| Crystal | System | Theory | Remark | Result |
|---|---|---|---|---|
| clean TiN (100) facet | reaction MoO2Cl2 → MoO2Cl* + Cl* at a full inhibitor layer of methanesulfonic acid (bound by MeSO3H → CH3SO3* + ½ H2; 5.6 per nm²), slab cell with a surface area of 1.78 nm² | r2SCAN+rVV10 | not checked against measurements; from a constrained structure, not a true saddle; its electronic state is in doubt | transition-state energy relative to the separated reactants 4.43 eV; Ea from the adsorbed state 4.88 eV; TS energy on the inhibited surface relative to that on the uninhibited surface, each at its best site 8.39 eV |
| amorphous HfO2 film surface with an areal OH density of 6.7/nm² | full inhibitor layer of dichlorodimethylsilane (bound by SiMe2Cl2 + H* → SiC2H6Cl* + HCl), 3.3 molecules per nm² in a 1.19 nm² surface cell | ωB97M-V//r2SCAN+rVV10 | r2SCAN+rVV10 missed its lab check on layers' densities and losses; one patch of a glass that a learned potential made | mean per-molecule reaction energy (ΔE) -0.47 eV |
| bare W(110) | methoxo(methyl)bis(methylcyclopentadienyl)hafnium adsorbed on a full inhibitor layer of aniline (bound by aniline → C6H6N* + ½ H2; 2.7 per nm²), 1.48 nm² cell, gas at 10 Pa | transition-state theory on r2SCAN+rVV10 | not checked against measurements; with estimated vibrations | log10 θeq of the intact molecule at 250 °C, neglecting reactions -6.1 |
| clean Cu(111) | reaction Ru(tmm)(CO)3 → Ru(tmm)(CO)2* + CO* (Ru(tmm)(CO)3 = tricarbonyl(trimethylenemethane)ruthenium) at a full inhibitor layer of pivalic acid (bound by tBuCOOH → C5H9O2* + ½ H2; 3.4 per nm²), less one molecule per cell,, slab cell with a surface area of 1.48 nm² | r2SCAN+rVV10 | not checked against measurements; an unconfirmed saddle; the inhibitors move aside, over an unknown barrier | TS energy on the inhibited surface relative to that on the uninhibited surface, each at its best site -0.16 eV |
| H-passivated Si(110) with a single H bonded to every outermost Si atom | reaction Si-H* + Hf(NEtMe)4 → Si-Hf(NEtMe)3* + HNEtMe (Hf(NEtMe)4 = tetrakis(ethylmethylamido)hafnium), slab cell with a surface area of 1.25 nm² | optB88-vdW//r2SCAN+rVV10 | r2SCAN+rVV10 missed its lab check on barriers; a higher saddle may lie on the way; crowded by its periodic images | Ea from the adsorbed state 0.78 eV |
| amorphous Si3N4 bearing 4.3 fluorine atoms and 4.3 NH groups per square nanometer | reaction RuCp2 → Ru(C5H5)* + C5H5* (opening one of the surface's Si-N bonds; RuCp2 = bis(cyclopentadienyl)ruthenium), slab cell with a surface area of 1.16 nm² | HSE06-D3(BJ)//r2SCAN+rVV10 | r2SCAN+rVV10 missed its lab check on barriers; a higher saddle may lie on the way; crowded by its periodic images; its edge-sharing tetrahedra may be unusually reactive; one patch of a glass that a learned potential made; the saddle covers only part of the step; the slab has a lower form | Ea from the adsorbed state 3.00 eV; transition-state energy relative to the separated reactants 2.23 eV |
| bare Ru(0001) | tricarbonyl(trimethylenemethane)ruthenium adsorbed on a full inhibitor layer of pinacolborane (bound by HBpin → BC6H12O2* + ½ H2; 2.5 per nm²), less one molecule per cell,, 1.57 nm² cell | rev-vdW-DF2//r2SCAN+rVV10 | not checked against measurements | energy of molecular adsorption, with negative values meaning bound -3.43 eV |
| amorphous SiO2 film surface with an areal OH density of 4.1/nm² | reaction O-H* + Hf(NMe2)4 → O-Hf(NMe2)3* + HNMe2 (Hf(NMe2)4 = tetrakis(dimethylamido)hafnium) at a full inhibitor layer of (dimethylamino)dimethyl(octyl)silane (bound by SiMe2(nOct)(NMe2) + H* → SiC10H23* + C2H7N; 2.8 per nm²), less one molecule per cell,, 1.45 nm² periodic slab, gas held at 10 Pa | transition-state theory on ωB97M-V//r2SCAN+rVV10 | not checked against measurements; one patch of a glass that a learned potential made; the reference layer relaxed to a lower form; the slab has a lower form; with estimated vibrations | Arrhenius activation energy of the surface reaction starting from the adsorbed state at 250 °C 0.57 eV; log k (base 10, k in s⁻¹) for the surface reaction from the adsorbed state at 250 °C 3.4; log10 of the reverse rate constant in s⁻¹ at 250 °C 0.3; log10(k_des/s⁻¹) of the gaseous product at 250 °C 12.6; log10 of the fraction of impinging molecules that react at 250 °C -7.3 |
| amorphous Al2O3 film surface with an areal OH density of 7.2/nm² | bis(acetylacetonato)dioxomolybdenum adsorbed, slab cell with a surface area of 2.22 nm² | rev-vdW-DF2//r2SCAN+rVV10 | not checked against measurements; includes a surface proton's move; one patch of a glass that a learned potential made; the slab has a lower form | energy of molecular adsorption, with negative values meaning bound -1.88 eV |
| clean Mo(110) | reaction [O]* + MoOF4 → F* + [O]MoOF3* at a full inhibitor layer of acetic acid (bound by AcOH → C2H3O* + O* + ½ H2; 3.9 per nm²), slab cell with a surface area of 1.54 nm² | rev-vdW-DF2//r2SCAN+rVV10 | not checked against measurements; what leaves is a radical | overall reaction energy, separated reactants to separated products 3.88 eV |